β-Si3N4(0001) with 6.0 NH2 and 6.0 NH per nm², B atom (bonded to 3 F, and to N of the surface) of intact adsorbed BF3, coverage 0.67 per nm² by r2SCAN+rVV10 => smallest bond length d(B–F) 1.38 Å, distance from B to its farthest bonded F neighbor 1.39 Å, B–N(surf) bond length 1.62 Å, z coordinate relative to the highest non-hydrogen atom of the slab without adsorbate 1.5 Å
dehydrated amorphous SiO₂ with strained, exposed Si sites and 1.4 free OH/nm², B atom (bonded to 3 F, and to O of the surface) of intact adsorbed BF3, coverage 0.69 × 10¹⁴ cm⁻² by r2SCAN+rVV10 (remark: one small patch, and a learned potential made the glass; the surface is metastable, as it has a lower form; at best metastable, as a reacted form is lower) => smallest bond length d(B–F) 1.37 Å, distance from B to its farthest bonded F neighbor 1.38 Å, B–O(surf) bond length 1.58 Å, z coordinate relative to the highest non-hydrogen atom of the slab without adsorbate -0.1 Å